When a film, in (0001) orientation, of Ti2VMo2 intermetallic (about 14 Å thick (on the ordered crystal's own axes)) is calculated with rMS-RPBEl, the WF is 3.38 eV.